the gas-phase protolysis SiCl(CH3)3 + HBr → SiBr(CH3)3 + HCl by r2SCAN-D4//ωB97X-D3(BJ) => ΔrH(298 K) 4.6 kJ mol⁻¹
gas-phase abstraction reaction of Nb(CH3)3Cl2 with SiCl3 to give Nb(CH3)3Cl and SiCl4 by CCSD(T)//ωB97X-D3(BJ) (remark: the same calculation in ωB97M-V missed its lab check on transition metals' reaction enthalpies) => ΔrH(298 K) -77.3 kJ mol⁻¹
the gas-phase silylation MoCp2Cl2 + SiH4 → Mo(SiH3)CpCl2 + CpH by PBE0-D3(BJ)//ωB97X-D3(BJ) (remark: not checked against measurements) => ΔrH(298 K) 91.1 kJ mol⁻¹
gas-phase insertion reaction of SiF2 with IrH(CO)4 giving Ir(SiHF2)(CO)4 by PW6B95-D3(BJ)//ωB97X-D3(BJ) (remark: the same calculation in ωB97M-V missed its lab check on transition metals' reaction enthalpies) => ΔrH(298 K) -174.8 kJ mol⁻¹
ligand redistribution InF3(g) + TiCl4(g) → InClF2(g) + TiCl3F(g) by PBE0-D3(BJ)//ωB97X-D3(BJ) (remark: not checked against measurements) => ΔrH(298 K) -84.8 kJ mol⁻¹
the gas-phase abstraction Al(C2H5)3 + Cl → Al(C2H4)(C2H5)2 + HCl by CCSD(T)//ωB97X-D3(BJ) => ΔrH(298 K) -65.4 kJ mol⁻¹
ligand redistribution Sc(CH3)2Cl(g) + Al(CH3)3(g) → Sc(CH3)3(g) + Al(CH3)2Cl(g) by PBE0-D3(BJ)//ωB97X-D3(BJ) (remark: not checked against measurements) => ΔrH(298 K) 66.5 kJ mol⁻¹
gas-phase ligand transfer Ti(N(CH3)2)4 + SiH(CH3)3 -> TiH(N(CH3)2)3 + Si(CH3)3(N(CH3)2) by ωB97M-V//ωB97X-D3(BJ) (remark: not checked against measurements) => ΔrH(298 K) 32.6 kJ mol⁻¹, reaction Gibbs free energy (T = 100 °C, p = 1 bar) 29.7 kJ mol⁻¹, reaction Gibbs free energy (T = 200 °C, p = 1 bar) 28.2 kJ mol⁻¹, reaction Gibbs free energy (T = 300 °C, p = 1 bar) 26.6 kJ mol⁻¹, reaction Gibbs free energy (T = 400 °C, p = 1 bar) 24.8 kJ mol⁻¹
the gas-phase insertion SiH2Cl2 + GeH2 → GeH3SiHCl2 by PBE0-D3(BJ)//ωB97X-D3(BJ) => ΔrH(298 K) -188.9 kJ mol⁻¹
the gas-phase reaction CH3C(CH3)NCHCH2 → CH3C(CH2)NCHCH2 + H by CCSD(T)//PBE0-D3(BJ) (remark: not checked against measurements) => ΔrH(298 K) 359.7 kJ mol⁻¹
gas-phase insertion reaction of SiF2 with SiCl(CH3)3 giving CH3Si(CH3)2SiClF2 by ωB97M-V//ωB97X-D3(BJ) => ΔrH(298 K) -106.7 kJ mol⁻¹, reaction Gibbs free energy (T = 100 °C, p = 1 bar) -46.8 kJ mol⁻¹, reaction Gibbs free energy (T = 200 °C, p = 1 bar) -29.9 kJ mol⁻¹, reaction Gibbs free energy (T = 300 °C, p = 1 bar) -13.1 kJ mol⁻¹, reaction Gibbs free energy (T = 400 °C, p = 1 bar) 3.7 kJ mol⁻¹
gas-phase ligand exchange V(N(CH3)2)4 + AlCl3 → V(N(CH3)2)3Cl + Al(N(CH3)2)Cl2 by r2SCAN-D4//ωB97X-D3(BJ) (remark: not checked against measurements) => ΔrH(298 K) -29.0 kJ mol⁻¹
the gas-phase insertion SiH2Cl2 + SiHCl → SiH2ClSiHCl2 by PBE0-D3(BJ)//ωB97X-D3(BJ) => ΔrH(298 K) -200.0 kJ mol⁻¹
abstraction Al(C2H5)3(g) + Cl(g) → Al(CH3CH)(C2H5)2(g) + HCl(g) by PBE0-D3(BJ)//ωB97X-D3(BJ) => ΔrH(298 K) -50.2 kJ mol⁻¹
homogeneous gas-phase protolytic reaction between MoH2(O)Cl2 and H2 producing MoH3(O)Cl and HCl by PW6B95-D3(BJ)//ωB97X-D3(BJ) (remark: the same calculation in ωB97M-V missed its lab check on transition metals' reaction enthalpies) => ΔrH(298 K) 81.4 kJ mol⁻¹
gas-phase oxidative addition of GeH4 to Ru(CH2CHCHCH2)(CO)2 to form RuH(CH2CHCHCH2)(GeH3)(CO)2 by PW6B95-D3(BJ)//ωB97X-D3(BJ) (remark: the same calculation in ωB97M-V missed its lab check on transition metals' reaction enthalpies; a species has a lower, rearranged form) => ΔrH(298 K) -98.4 kJ mol⁻¹
gas-phase protolytic ligand exchange between AlF3 and CH3C(O)OH forming Al(CH3C(O)O)F2 and HF by r2SCAN-D4//ωB97X-D3(BJ) => ΔrH(298 K) -51.3 kJ mol⁻¹
gas-phase silylation reaction CrO2Cl2 + SiHCl3 → CrO2(SiCl3)Cl + HCl by PBE0-D3(BJ)//ωB97X-D3(BJ) (remark: not checked against measurements; a species has a lower, rearranged form) => ΔrH(298 K) 44.9 kJ mol⁻¹
ligand redistribution CuCl(g) + GeH4(g) → CuH(g) + GeH3Cl(g) by CCSD(T)//ωB97X-D3(BJ) (remark: not checked against measurements) => ΔrH(298 K) 56.0 kJ mol⁻¹
gas-phase ligand exchange Ru(Me-amd)2(CO)2 + AlCl3 → Ru(Me-amd)Cl(CO)2 + Al(Me-amd)Cl2, Me-amd: N,N'-dimethylacetamidinate by PW6B95-D3(BJ)//ωB97X-D3(BJ) (ωB97X-V for some structures) (remark: not checked against measurements) => ΔrH(298 K) -45.8 kJ mol⁻¹
the gas-phase abstraction Rh(Me-amd)(CO)2 + O → Rh(CH3NC(CH3)NCH2)(CO)2 + OH, Me-amd: N,N'-dimethylacetamidinate by PBE0-D3(BJ)//ωB97X-D3(BJ) (remark: the same calculation in ωB97M-V missed its lab check on transition metals' reaction enthalpies) => ΔrH(298 K) -79.2 kJ mol⁻¹
the gas-phase protolysis SnClF3 + HF → SnF4 + HCl by CCSD(T)//ωB97X-D3(BJ) => ΔrH(298 K) 37.9 kJ mol⁻¹
the gas-phase protolysis BCl(NH2)2 + NH3 → B(NH2)3 + HCl by ωB97M-V//ωB97X-D3(BJ) => ΔrH(298 K) 15.2 kJ mol⁻¹, reaction Gibbs free energy (T = 100 °C, p = 1 bar) 11.1 kJ mol⁻¹, reaction Gibbs free energy (T = 200 °C, p = 1 bar) 10.4 kJ mol⁻¹, reaction Gibbs free energy (T = 300 °C, p = 1 bar) 9.6 kJ mol⁻¹, reaction Gibbs free energy (T = 400 °C, p = 1 bar) 8.8 kJ mol⁻¹
gas-phase oxidative addition of HBr to Pt(CH3)2 to form PtH(CH3)2Br by ωB97M-V//ωB97X-D3(BJ) (remark: this method missed its lab check on transition metals' reaction enthalpies; the path may end in a higher isomer of the product) => ΔrH(298 K) -113.0 kJ mol⁻¹, reaction Gibbs free energy (T = 100 °C, p = 1 bar) -62.7 kJ mol⁻¹, reaction Gibbs free energy (T = 200 °C, p = 1 bar) -48.7 kJ mol⁻¹, reaction Gibbs free energy (T = 300 °C, p = 1 bar) -34.7 kJ mol⁻¹, reaction Gibbs free energy (T = 400 °C, p = 1 bar) -20.7 kJ mol⁻¹
gas-phase ligand exchange Pt(CH3)3Cp + AlCl3 → Pt(CH3)3Cl + AlCpCl2 by r2SCAN-D4//ωB97X-D3(BJ) (remark: not checked against measurements) => ΔrH(298 K) 83.8 kJ mol⁻¹
gas-phase protolysis Pt(MeCp)(CH3)2(NH2) + NH3 → Pt(MeCp)(CH3)(NH2)2 + CH4 by ωB97M-V//ωB97X-D3(BJ) (remark: this method missed its lab check on transition metals' reaction enthalpies) => ΔrH(298 K) 31.0 kJ mol⁻¹, reaction Gibbs free energy (T = 100 °C, p = 1 bar) 35.6 kJ mol⁻¹, reaction Gibbs free energy (T = 200 °C, p = 1 bar) 36.7 kJ mol⁻¹, reaction Gibbs free energy (T = 300 °C, p = 1 bar) 37.7 kJ mol⁻¹, reaction Gibbs free energy (T = 400 °C, p = 1 bar) 38.7 kJ mol⁻¹
gas-phase ligand exchange MgCp2 + AlCl3 → MgCpCl + AlCpCl2 by ωB97M-V//ωB97X-D3(BJ) (remark: not checked against measurements) => ΔrH(298 K) 5.0 kJ mol⁻¹, reaction Gibbs free energy (T = 100 °C, p = 1 bar) -3.9 kJ mol⁻¹, reaction Gibbs free energy (T = 200 °C, p = 1 bar) -6.3 kJ mol⁻¹, reaction Gibbs free energy (T = 300 °C, p = 1 bar) -8.6 kJ mol⁻¹, reaction Gibbs free energy (T = 400 °C, p = 1 bar) -11.0 kJ mol⁻¹
homogeneous gas reaction of Co(CH2CHCH2)(CO)2 with N2O yielding CoO(CH2CHCH2)(CO)2 and N2 by transfer of an oxygen atom by PBE0-D3(BJ)//ωB97X-D3(BJ) (remark: the same calculation in ωB97M-V missed its lab check on transition metals' reaction enthalpies; a species has a lower, rearranged form) => ΔrH(298 K) -29.6 kJ mol⁻¹
gas-phase insertion reaction of SiHCl with WO2Cl2 giving WO2(SiHCl2)Cl by CCSD(T)//ωB97X-D3(BJ) (remark: the same calculation in ωB97M-V missed its lab check on transition metals' reaction enthalpies) => ΔrH(298 K) -159.8 kJ mol⁻¹
gas-phase oxidative addition NbHCp2 + Si2H6 → NbH(SiH3)2Cp2 by ωB97M-V//ωB97X-D3(BJ) (remark: this method missed its lab check on transition metals' reaction enthalpies) => ΔrH(298 K) -157.5 kJ mol⁻¹, reaction Gibbs free energy (T = 100 °C, p = 1 bar) -78.4 kJ mol⁻¹, reaction Gibbs free energy (T = 200 °C, p = 1 bar) -57.4 kJ mol⁻¹, reaction Gibbs free energy (T = 300 °C, p = 1 bar) -36.5 kJ mol⁻¹, reaction Gibbs free energy (T = 400 °C, p = 1 bar) -15.9 kJ mol⁻¹
gas-phase protolytic ligand exchange between Sn(CH3)4 and CH3C(O)OH forming Sn(CH3C(O)O)(CH3)3 and CH4 by ωB97M-V//ωB97X-D3(BJ) => ΔrH(298 K) -92.7 kJ mol⁻¹, reaction Gibbs free energy (T = 100 °C, p = 1 bar) -85.4 kJ mol⁻¹, reaction Gibbs free energy (T = 200 °C, p = 1 bar) -82.8 kJ mol⁻¹, reaction Gibbs free energy (T = 300 °C, p = 1 bar) -80.0 kJ mol⁻¹, reaction Gibbs free energy (T = 400 °C, p = 1 bar) -77.1 kJ mol⁻¹
gas-phase protolysis Mo((CH3)3CN)2Cl2 + N2H4 → Mo((CH3)3CN)2(NH2NH)Cl + HCl by r2SCAN-D4//ωB97X-D3(BJ) (remark: the same calculation in ωB97M-V missed its lab check on transition metals' reaction enthalpies) => ΔrH(298 K) 39.5 kJ mol⁻¹